{"formula": "tetragonal Pu(IO3)4", "sg": "P42/n", "xc": "r2SCAN+rVV10 shifted to the HSE06 gap", "zero-frequency electronic refractive index": 2.05, "ion-clamped dielectric constant": 4.19, "589 nm refractive index": 2.10, "Δn (long-wavelength limit)": 0.081, "birefringence (λ = 589 nm)": 0.092, "Abbe no.": 28}
{"formula": "Ruddlesden-Popper SrLa2Al2O7", "xc": "r2SCAN shifted to the HSE06 gap", "zero-frequency electronic refractive index": 1.95, "ion-clamped dielectric constant": 3.82, "589 nm refractive index": 1.98, "Δn (long-wavelength limit)": 0.025, "birefringence (λ = 589 nm)": 0.026, "Abbe no.": 48}